Relaxed structures from a DFT study of W on In's site near the interface of amorphous HfO2 on amorphous In3GaZn2O8

They can include metastable forms and reference structures, such as a clean host or a free molecule. Learned potentials proposed many of the starting structures, and made any amorphous part.

A periodic cell (Ga10Hf40In29O160WZn20, charge +2, net moment 1 μB), relaxed in HSE06:
260
Lattice="11 0 0 0 11 0 0 0 26.6804" pbc="T T T"
O 5.203 3.308 0.05
O 8.192 1.685 0.115
O 4.353 5.798 0.326
In 1.722 9.194 0.279
O 4.333 0.051 0.607
Ga 0.834 4.116 0.719
O 3.472 8.264 0.712
O 10.507 5.43 0.923
W 9.727 1.864 0.951
Zn 4.85 1.789 1.172
O 0.347 7.828 1.165
O 7.565 9.991 1.295
O 7.05 5.333 1.386
Zn 6.862 7.379 1.482
O 8.804 7.422 1.63
O 0.507 2.575 1.814
In 9.66 9.425 1.752
O 0.789 10.233 1.89
Zn 5.748 4.068 1.996
O 1.918 5.035 1.971
In 4.661 9.539 2.034
In 3.65 6.508 2.098
In 8.864 5.288 2.341
O 9.443 0.552 2.373
Ga 0.709 6.439 2.377
Zn 7.207 0.451 2.455
In 1.729 0.989 2.495
O 6.329 2.225 2.522
O 3.445 2.147 2.586
O 9.174 3.186 2.686
O 5.341 7.661 2.75
O 2.097 7.317 3.243
O 3.051 10.396 3.188
O 4.656 5.017 3.327
Zn 3.061 3.872 3.371
O 5.725 10.644 3.532
O 10.499 5.907 3.657
In 1.475 9.155 3.77
Zn 7.668 2.569 3.916
O 10.218 9.156 3.862
Zn 4.267 0.867 3.952
In 10.951 3.563 4.06
O 7.915 5.619 4.245
O 0.623 1.39 4.313
In 9.91 0.171 4.557
In 5.742 6.524 4.627
In 9.19 7.399 4.649
O 7.945 0.672 4.777
O 1.83 4.04 4.798
O 7.23 8.081 4.804
In 6.583 9.893 5.339
O 3.448 1.342 5.571
O 7.037 3.094 5.669
O 9.739 3.661 5.667
O 3.814 6.896 5.653
O 1.793 9.207 5.792
Ga 8.046 4.667 5.888
In 1.517 1.151 6.312
In 2.585 5.288 6.294
O 6.294 5.509 6.345
O 4.707 9.708 6.337
O 10.654 0.044 6.507
O 9.852 7.919 6.523
Ga 3.338 8.444 6.543
In 7.604 1.433 6.904
Zn 5.479 3.576 6.914
Ga 4.232 0.39 6.981
Zn 0.273 9.146 7.006
O 7.467 10.374 7.153
O 5.561 1.56 7.401
O 3.818 4.264 7.53
O 8.79 5.307 7.467
O 0.972 5.517 7.498
In 10.543 3.969 7.703
O 2.69 0.258 7.93
O 0.825 2.257 7.945
Ga 9.124 7.045 7.937
O 9.055 2.289 8.044
Zn 6.34 6.05 8.176
O 2.818 8.081 8.269
In 10.263 0.568 8.581
O 7.508 7.569 8.706
O 6.324 4.071 8.802
O 0.441 9.759 8.859
Zn 1.45 6.714 9.009
In 7.022 9.672 9.068
O 10.381 7.016 9.284
Zn 5.43 1.331 9.442
Zn 2.098 1.93 9.4
In 2.576 9.759 9.547
O 5.021 10.394 9.536
In 4.301 4.454 9.586
O 7.295 1.243 9.721
O 9.017 10.038 9.723
In 8.003 3.346 9.758
O 10.011 4.218 9.796
O 5.264 6.403 9.835
O 3.972 2.44 9.888
O 2.646 5.653 10.255
Ga 10.473 8.792 10.267
O 10.41 1.192 10.525
O 1.301 8.043 10.705
O 2.301 0.431 10.75
Ga 9.778 5.893 10.781
In 6.993 7.054 10.985
In 3.775 7.169 11.142
O 6.636 9.07 11.14
O 1.638 2.954 11.194
O 7.99 5.26 11.158
In 8.509 0.573 11.26
O 9.145 7.654 11.326
O 3.57 9.139 11.515
Ga 5.157 10.122 11.519
In 10.598 3.018 11.595
O 8.502 2.696 11.773
Zn 0.743 0.369 11.852
In 3.558 1.906 11.929
O 4.047 4.066 12.089
In 2.027 4.776 12.108
O 10.781 9.677 12.087
O 5.422 0.871 12.205
O 10.863 5.221 12.162
O 5.408 6.745 12.547
In 1.308 8.313 12.786
Zn 8.036 4.207 12.902
O 8.049 10.686 13.027
In 9.111 8.785 13.091
O 10.83 1.505 13.163
O 2.603 6.597 13.156
Ga 4.975 5.09 13.265
O 2.627 1.002 13.571
O 5.2 9.851 13.666
O 6.386 4.083 13.8
O 1.237 3.932 13.948
O 10.693 7.481 13.856
Zn 5.872 8.048 13.981
O 7.728 7.741 14.116
Hf 6.369 0.401 14.204
Zn 3.376 10.359 14.329
O 9.189 4.596 14.413
Hf 10.968 5.572 14.364
Zn 9.802 0.731 14.704
Hf 1.202 2.032 14.68
O 2.229 8.764 14.656
O 4.321 5.297 15.002
O 5.22 1.914 15.099
Hf 3.147 6.997 15.339
O 8.091 0.442 15.392
O 0.506 10.958 15.409
Zn 8.293 6.714 15.581
O 10.455 2.448 15.656
O 4.903 7.976 15.682
Hf 5.824 3.891 15.767
O 1.494 5.918 15.803
O 2.477 2.36 16.233
O 10.017 5.946 16.25
O 5.884 10.753 16.185
O 3.137 10.698 16.298
O 7.488 2.803 16.391
Hf 9.258 3.858 16.422
O 6.956 5.441 16.395
Hf 1.383 9.736 16.674
Hf 4.353 1.194 16.837
O 7.663 7.936 17.085
Hf 5.838 8.931 17.202
Hf 7.803 0.914 17.309
O 4.663 3.394 17.349
O 2.502 7.818 17.275
O 10.814 8.286 17.398
O 0.166 4.117 17.59
Hf 0.66 6.411 17.616
O 9.491 10.674 17.691
Hf 2.043 3.311 17.904
O 9.28 2.08 18.218
O 8.657 4.656 18.214
O 5.951 1.261 18.31
Hf 7.085 6.007 18.355
O 5.325 7.375 18.428
Hf 9.062 8.798 18.365
O 4.53 9.892 18.542
O 7.25 10.028 18.546
O 1.31 10.668 18.495
O 3.377 1.881 18.687
O 2.205 5.18 18.711
O 0.917 2.144 19.142
Hf 10.509 0.567 19.221
Hf 5.245 2.971 19.416
Hf 10.08 3.682 19.4
O 6.016 4.776 19.365
Hf 3.651 8.148 19.371
O 10.72 5.901 19.5
O 8.353 7.173 19.503
O 1.549 7.739 19.782
Hf 5.949 10.716 20.044
Hf 2.513 0.675 20.098
O 10.034 9.455 20.057
O 6.836 2.355 20.479
Hf 1.57 5.786 20.616
O 4.523 1.024 20.739
O 9.819 1.949 20.672
O 8.746 4.502 20.722
O 3.668 6.56 20.65
O 2.759 9.724 20.772
O 5.135 9.039 20.902
O 0.648 0.194 21.015
O 0.486 4.014 21.032
Hf 9.36 6.351 21.101
O 4.321 3.646 21.151
Hf 0.767 9.074 21.205
O 7.366 10.646 21.444
O 2.307 1.898 21.77
Hf 7.531 3.431 21.907
O 0.158 6.994 21.9
Hf 0.289 2.164 22.047
O 8.128 7.651 22.087
Hf 4.427 5.456 22.192
O 6.459 5.145 22.36
O 2.311 5.594 22.519
Hf 4.157 2.135 22.639
Hf 3.994 9.103 22.581
Hf 8.312 9.544 22.678
O 2.044 8.537 22.848
O 10.325 9.434 22.92
O 8.921 5.415 23.039
O 4.294 0.031 23.154
O 6.245 2.258 23.226
O 8.965 2.577 23.197
O 4.915 7.306 23.201
O 0.383 0.817 23.717
O 4.134 4.015 23.656
Hf 7.261 6.571 23.69
O 0.481 3.307 23.797
Hf 1.388 6.83 23.796
O 7.241 8.649 24.189
Hf 9.754 4.235 24.444
O 8.64 10.905 24.414
Hf 7.562 1.744 24.606
O 3.224 1.859 24.632
O 3.948 9.129 24.774
Hf 10.703 10.23 24.755
O 10.974 5.864 24.915
O 5.79 5.801 24.992
O 2.877 6.275 25.019
Hf 4.023 0.066 25.23
Hf 1.162 1.95 25.212
O 7.943 3.639 25.192
O 0.595 8.365 25.246
O 6.187 0.309 25.353
O 8.415 6.35 25.441
Hf 3.875 4.34 25.613
Hf 4.55 7.358 25.577
O 1.917 10.85 25.66
Hf 7.357 9.743 25.953
O 10.527 3.168 26.202
O 2.137 3.548 26.245
Zn 6.942 4.858 26.236
O 9.399 9.153 26.197
Hf 10.069 7.101 26.314
O 10.716 0.743 26.392
O 6.093 8.299 26.595

A periodic cell (Ga10Hf40In29O160WZn20, charge +1), relaxed in HSE06:
260
Lattice="11 0 0 0 11 0 0 0 26.6804" pbc="T T T"
O 6.027 8.368 0.01
In 1.738 9.147 0.223
O 4.235 5.708 0.326
O 4.994 0.051 0.556
W 9.617 1.76 0.744
O 3.464 8.178 0.691
Ga 0.811 4.004 0.84
O 10.508 5.32 0.925
O 0.383 7.671 1.055
Zn 5.014 1.911 1.193
O 6.913 5.261 1.417
Zn 6.839 7.247 1.409
O 7.637 9.887 1.44
O 0.482 2.283 1.508
O 8.795 7.302 1.506
O 8.858 3.131 1.55
In 9.687 9.322 1.743
O 0.72 10.048 1.806
In 4.849 9.426 1.874
In 1.856 0.808 1.996
In 3.576 6.424 2.122
O 9.563 0.6 2.153
O 1.812 4.913 2.178
In 8.828 5.186 2.25
Ga 0.656 6.431 2.414
O 3.452 2.104 2.459
Zn 7.229 0.367 2.601
O 6.311 2.18 2.711
Zn 6.046 4.143 2.74
O 5.324 7.523 2.766
O 3.173 10.288 2.836
O 2.031 7.351 3.255
Zn 2.945 3.681 3.463
O 4.483 4.978 3.531
O 10.303 6.018 3.639
O 5.741 10.462 3.579
Zn 4.245 0.734 3.772
In 1.568 9.322 3.801
O 10.198 9.228 3.862
O 7.739 4.544 4.005
O 1.112 0.554 4.16
Zn 7.54 2.488 4.236
In 10.789 3.573 4.302
In 10.073 0.343 4.454
O 8.039 0.564 4.537
In 5.57 6.553 4.682
In 9.361 7.532 4.729
O 7.321 7.867 4.79
O 1.837 3.673 5.084
In 6.699 9.787 5.302
O 3.667 1.333 5.456
O 3.801 6.813 5.816
O 9.856 4.377 5.945
O 1.828 9.006 5.851
Ga 8.02 4.624 6.037
In 1.67 1.364 6.135
O 7.181 2.935 6.097
O 6.372 5.52 6.266
O 4.777 9.573 6.34
In 2.63 5.153 6.365
O 10.73 0.223 6.499
O 9.866 7.975 6.638
Ga 3.36 8.381 6.671
Ga 4.281 0.29 6.859
Zn 5.472 3.382 7.044
Zn 0.289 9.293 6.976
O 7.518 10.31 7.114
In 7.612 1.335 7.388
O 5.516 1.425 7.521
O 3.897 4.225 7.622
O 1.083 5.61 7.586
O 2.698 0.266 7.748
O 8.504 5.349 7.836
O 0.951 2.367 7.914
In 10.658 4.093 7.852
Ga 9.075 7.106 8.023
O 9.17 2.391 8.209
Zn 6.46 5.989 8.152
O 3.017 8.1 8.497
In 10.503 0.683 8.579
O 7.475 7.681 8.758
O 6.316 3.943 8.884
O 0.56 9.805 8.867
Zn 1.433 6.784 9.085
In 7.056 9.73 9.122
O 10.376 7.094 9.309
Zn 2.112 2.108 9.446
Zn 5.371 1.278 9.536
In 2.658 9.975 9.471
O 7.261 0.947 9.58
O 4.892 10.35 9.605
In 8.14 3.652 9.725
In 4.373 4.456 9.689
O 9.129 10.081 9.717
O 5.395 6.361 9.776
O 3.987 2.462 9.948
O 10.18 4.357 9.886
O 2.731 5.712 10.278
Ga 10.533 8.873 10.29
O 10.505 1.277 10.537
O 2.303 0.55 10.734
In 3.852 7.402 10.664
O 1.235 7.963 10.765
Ga 9.872 6.044 10.864
In 7.035 7.13 11.028
In 8.589 0.638 11.185
O 1.676 3.065 11.224
O 8.074 5.358 11.175
O 6.584 9.119 11.151
O 9.158 7.76 11.367
O 8.493 2.761 11.642
O 3.48 9.154 11.593
Ga 5.097 10.141 11.591
In 10.641 3.1 11.661
Zn 0.792 0.432 11.91
In 3.56 1.978 11.987
O 4.08 4.115 12.1
In 2.08 4.89 12.135
O 10.851 9.745 12.113
O 5.415 0.922 12.176
O 10.911 5.309 12.218
O 5.313 6.847 12.455
In 1.365 8.357 12.808
Zn 8.11 4.247 12.898
O 8.067 10.778 12.967
In 9.148 8.884 13.131
O 10.794 1.576 13.172
Ga 5.017 5.197 13.219
O 2.296 6.532 13.45
O 2.579 1.006 13.554
O 5.188 9.908 13.65
O 6.432 4.183 13.741
O 10.684 7.596 13.924
Zn 5.834 8.079 13.944
O 1.24 3.939 13.955
O 7.704 7.785 14.049
Hf 6.38 0.451 14.187
O 9.283 4.643 14.38
Hf 0.081 5.684 14.393
Zn 3.376 10.397 14.37
Zn 9.795 0.766 14.724
Hf 1.186 2.075 14.7
O 2.248 8.805 14.713
O 5.223 1.971 15.031
O 4.362 5.356 14.964
O 8.081 0.427 15.374
Hf 3.127 6.999 15.388
O 0.495 10.981 15.386
Zn 8.312 6.778 15.526
O 10.448 2.455 15.691
Hf 5.853 3.94 15.711
O 4.89 8.022 15.654
O 1.531 5.872 15.947
O 2.488 2.439 16.214
O 10.029 6.012 16.244
O 5.855 10.809 16.156
O 7.512 2.826 16.313
O 6.994 5.476 16.344
O 3.119 10.782 16.311
Hf 9.267 3.925 16.388
Hf 1.375 9.768 16.659
Hf 4.355 1.282 16.809
O 7.636 7.974 17.041
Hf 5.806 8.972 17.184
Hf 7.781 0.952 17.295
O 4.729 3.43 17.301
O 2.507 7.87 17.313
O 10.804 8.335 17.377
O 0.11 4.14 17.6
O 9.466 10.713 17.647
Hf 0.633 6.466 17.681
Hf 1.98 3.35 17.896
O 9.221 2.092 18.245
O 8.624 4.678 18.181
O 5.93 1.3 18.29
Hf 7.078 6.048 18.319
Hf 9.033 8.843 18.319
O 5.306 7.412 18.404
O 4.505 9.91 18.54
O 7.22 10.063 18.517
O 1.288 10.699 18.472
O 3.361 1.95 18.661
O 2.176 5.184 18.738
O 0.883 2.154 19.108
Hf 10.474 0.584 19.215
O 5.989 4.842 19.337
Hf 5.231 3.03 19.402
Hf 10.028 3.69 19.404
Hf 3.605 8.164 19.356
O 10.673 5.894 19.506
O 8.339 7.216 19.476
O 1.48 7.727 19.736
O 10.015 9.506 19.981
Hf 5.894 10.727 20.028
Hf 2.488 0.698 20.054
O 6.818 2.427 20.448
Hf 1.517 5.785 20.631
O 3.611 6.594 20.648
O 4.492 1.044 20.715
O 9.813 1.957 20.677
O 8.684 4.534 20.679
O 2.711 9.728 20.722
O 5.081 9.068 20.929
O 0.63 0.205 20.993
O 0.452 4.005 21.03
O 4.297 3.696 21.128
Hf 9.293 6.364 21.109
Hf 0.712 9.09 21.16
O 7.306 10.651 21.42
O 2.281 1.941 21.701
Hf 7.474 3.495 21.909
O 0.102 6.992 21.877
Hf 0.291 2.163 22.056
O 8.008 7.592 22.102
Hf 4.381 5.501 22.195
O 6.394 5.186 22.399
O 2.257 5.617 22.519
Hf 4.111 2.162 22.626
Hf 3.914 9.151 22.598
Hf 8.169 9.492 22.668
O 1.968 8.572 22.81
O 10.194 9.388 22.775
O 8.856 5.353 23.015
O 4.192 0.06 23.151
O 6.18 2.313 23.156
O 8.9 2.591 23.166
O 4.798 7.356 23.262
O 4.056 4.058 23.619
O 0.594 0.663 23.733
O 0.405 3.236 23.806
Hf 7.245 6.534 23.792
Hf 1.344 6.861 23.784
O 8.609 10.863 24.247
O 7.24 8.598 24.303
Hf 7.524 1.695 24.496
Hf 9.674 4.223 24.482
O 3.189 1.882 24.589
Hf 10.532 10.198 24.625
O 10.939 5.879 24.871
O 3.819 9.209 24.864
O 6.175 0.217 25.012
O 2.818 6.331 25.007
O 5.769 5.819 25.066
O 0.597 8.475 25.2
Hf 4.118 0.147 25.288
Hf 1.156 1.892 25.265
O 7.909 3.509 25.284
O 8.439 6.149 25.439
Hf 3.795 4.29 25.585
Hf 4.479 7.362 25.591
O 10.446 3.028 26.111
O 9.309 9.086 26.148
Hf 7.317 9.853 26.057
O 10.727 0.573 26.178
O 2.045 3.585 26.24
Zn 6.678 4.548 26.333
Hf 10.019 7.061 26.308
O 2.303 0.229 26.406
O 5.19 3.123 26.398
O 8.171 1.067 26.527

A periodic cell (Ga10Hf40In29O160WZn20, charge +2, net moment 1 μB), relaxed in HSE06:
260
Lattice="11 0 0 0 11 0 0 0 26.6804" pbc="T T T"
O 5.988 8.354 0.025
In 1.707 9.163 0.235
O 4.137 5.65 0.385
O 5.025 10.989 0.557
Ga 0.732 4.062 0.736
O 3.395 8.14 0.702
W 9.574 1.802 0.761
O 10.462 5.412 0.882
O 0.287 7.769 1.117
Zn 5.126 1.854 1.237
O 6.899 5.224 1.4
Zn 6.785 7.198 1.39
O 7.645 9.923 1.432
O 8.731 7.338 1.485
O 8.911 3.216 1.595
O 0.47 2.4 1.661
In 9.665 9.365 1.751
O 0.708 10.145 1.803
In 1.925 0.854 1.941
In 4.792 9.336 1.86
O 9.53 0.661 2.161
In 3.531 6.217 2.24
O 1.55 4.784 2.315
In 8.8 5.28 2.281
Ga 0.56 6.426 2.399
O 3.594 1.997 2.523
Zn 7.202 0.315 2.672
O 6.468 2.195 2.736
O 5.269 7.416 2.736
Zn 6.098 4.11 2.754
O 3.1 10.226 2.842
O 1.997 7.245 3.236
O 5.714 10.336 3.536
O 4.525 4.842 3.643
In 0.498 3.31 3.698
O 10.251 6.046 3.669
In 1.485 9.207 3.672
Zn 4.212 0.491 3.841
O 10.248 9.319 3.849
O 7.569 4.983 4.029
O 1.072 1.143 4.084
Zn 3.559 3.181 4.081
Zn 7.823 2.456 4.166
In 10.07 0.499 4.498
O 9.729 2.692 4.488
O 7.989 0.413 4.607
In 5.655 6.538 4.648
In 9.369 7.614 4.72
O 7.329 7.883 4.848
O 1.966 3.641 5.167
In 6.723 9.79 5.325
O 3.74 1.463 5.411
O 3.812 6.91 5.69
O 1.869 9.231 5.696
Ga 7.841 4.727 5.861
O 7.174 3.008 5.965
In 1.697 1.432 6.168
In 2.674 5.274 6.341
O 4.777 9.712 6.292
O 6.273 5.571 6.391
O 10.835 0.268 6.464
Ga 3.359 8.496 6.516
O 9.938 8.133 6.598
Ga 4.34 0.408 6.891
Zn 0.392 9.365 6.944
O 9.153 5.356 6.972
Zn 5.526 3.512 7.075
O 7.488 10.343 7.183
In 7.651 1.384 7.26
O 5.576 1.555 7.525
O 1.058 5.613 7.51
O 3.896 4.302 7.632
O 2.764 0.36 7.785
O 0.988 2.395 7.946
In 10.711 4.072 7.855
Ga 9.23 7.039 7.852
O 9.242 2.447 8.005
Zn 6.269 6.144 8.212
O 2.882 8.168 8.268
In 10.506 0.728 8.531
O 7.607 7.493 8.65
O 6.409 4.184 8.848
O 0.533 9.858 8.856
Zn 1.51 6.826 9.021
In 7.093 9.564 9.073
O 10.413 7.036 9.261
Zn 2.228 2.043 9.392
Zn 5.472 1.294 9.537
In 2.682 9.871 9.486
O 7.395 1.352 9.6
O 5.081 10.378 9.555
In 4.364 4.516 9.692
O 9.063 10.085 9.703
In 8.064 3.437 9.802
O 10.031 4.328 9.822
O 4.075 2.493 9.944
O 5.294 6.489 9.89
Ga 10.519 8.866 10.229
O 2.678 5.713 10.271
O 10.47 1.278 10.498
O 2.356 0.515 10.697
O 1.297 8.073 10.708
Ga 9.816 5.993 10.814
In 7.011 7.058 11.096
O 6.675 9.075 11.146
In 8.583 0.603 11.195
O 1.675 3.021 11.189
O 8.037 5.299 11.216
In 3.765 7.245 11.171
O 9.17 7.723 11.309
O 3.569 9.216 11.519
Ga 5.196 10.133 11.546
In 10.638 3.072 11.647
Zn 0.803 0.422 11.824
O 8.534 2.718 11.768
In 3.594 1.956 11.958
O 4.074 4.128 12.091
In 2.044 4.835 12.124
O 10.807 9.748 12.067
O 5.471 0.915 12.158
O 10.885 5.273 12.174
O 5.395 6.806 12.581
In 1.3 8.366 12.787
Zn 8.046 4.211 12.928
O 8.071 10.751 12.981
O 10.848 1.532 13.144
In 9.124 8.855 13.076
O 2.602 6.648 13.163
Ga 4.976 5.15 13.292
O 2.628 1.026 13.549
O 5.221 9.903 13.647
O 6.382 4.125 13.797
O 10.684 7.531 13.849
O 1.227 3.961 13.941
Zn 5.886 8.104 14.02
O 7.738 7.751 14.056
Hf 6.382 0.463 14.198
Zn 3.385 10.391 14.332
O 9.208 4.607 14.409
Hf 10.967 5.62 14.372
O 2.229 8.804 14.648
Zn 9.803 0.76 14.691
Hf 1.198 2.056 14.685
O 4.306 5.338 15.013
O 5.205 1.954 15.072
O 8.085 0.478 15.368
Hf 3.13 7.042 15.353
O 0.506 10.989 15.385
O 10.454 2.466 15.648
Zn 8.277 6.764 15.571
O 4.885 8.031 15.681
Hf 5.816 3.932 15.77
O 1.478 5.952 15.806
O 2.473 2.406 16.221
O 9.995 5.989 16.239
O 5.881 10.802 16.175
O 3.131 10.738 16.289
O 7.475 2.836 16.364
Hf 9.254 3.885 16.418
O 6.929 5.494 16.378
Hf 1.372 9.768 16.672
Hf 4.338 1.244 16.83
O 7.629 7.984 17.057
Hf 5.804 8.98 17.218
Hf 7.77 0.949 17.299
O 4.658 3.429 17.337
O 2.475 7.864 17.259
O 10.79 8.328 17.372
O 0.134 4.152 17.577
Hf 0.631 6.454 17.624
O 9.453 10.719 17.657
Hf 2.01 3.347 17.899
O 9.245 2.123 18.2
O 8.625 4.698 18.187
O 5.921 1.299 18.302
Hf 7.061 6.053 18.347
Hf 9.035 8.845 18.336
O 5.3 7.427 18.439
O 7.214 10.066 18.544
O 1.284 10.709 18.472
O 4.493 9.933 18.551
O 3.352 1.919 18.672
O 2.168 5.213 18.704
O 0.887 2.175 19.114
Hf 10.475 0.606 19.205
Hf 5.216 3.02 19.418
Hf 10.04 3.721 19.398
O 5.987 4.828 19.352
Hf 3.618 8.19 19.408
O 10.675 5.924 19.489
O 8.322 7.232 19.497
O 1.503 7.768 19.755
O 10.018 9.516 19.991
Hf 5.889 10.745 20.045
Hf 2.476 0.708 20.081
O 6.814 2.422 20.452
Hf 1.51 5.817 20.61
O 4.484 1.059 20.736
O 9.801 1.983 20.654
O 8.688 4.555 20.681
O 3.609 6.591 20.653
O 2.702 9.757 20.76
O 5.057 9.071 20.936
O 0.608 0.228 20.998
O 0.446 4.027 21.027
O 4.28 3.701 21.134
Hf 9.279 6.39 21.12
Hf 0.704 9.109 21.179
O 7.281 10.664 21.449
O 2.264 1.953 21.724
Hf 7.464 3.518 21.898
O 0.09 7.022 21.87
Hf 0.268 2.187 22.046
O 7.99 7.613 22.123
Hf 4.354 5.502 22.209
O 6.367 5.194 22.408
O 2.23 5.636 22.512
Hf 4.102 2.171 22.634
Hf 3.91 9.154 22.633
Hf 8.152 9.511 22.696
O 1.966 8.582 22.834
O 10.182 9.408 22.811
O 8.819 5.38 23.022
O 4.179 0.066 23.173
O 6.171 2.341 23.156
O 8.895 2.616 23.15
O 4.816 7.351 23.279
O 4.03 4.059 23.625
O 0.575 0.683 23.745
O 0.391 3.26 23.807
Hf 7.17 6.569 23.796
Hf 1.321 6.871 23.786
O 7.194 8.639 24.311
O 8.595 10.91 24.259
Hf 7.511 1.721 24.488
Hf 9.661 4.258 24.459
O 3.19 1.899 24.606
Hf 10.502 10.231 24.65
O 10.898 5.913 24.874
O 3.817 9.21 24.888
O 6.162 0.255 25.018
O 2.781 6.33 25.009
O 5.706 5.795 25.115
Hf 1.159 1.925 25.24
O 0.566 8.505 25.222
Hf 4.118 0.154 25.304
O 7.935 3.53 25.283
O 8.38 6.221 25.428
Hf 3.829 4.24 25.605
Hf 4.407 7.343 25.646
O 9.27 9.143 26.141
Hf 7.251 9.864 26.085
O 10.725 0.653 26.223
O 10.486 3.086 26.151
O 2.06 3.579 26.27
Zn 6.687 4.53 26.328
Hf 9.958 7.114 26.299
O 2.307 0.267 26.438
O 5.218 3.065 26.409
O 8.136 1.155 26.548
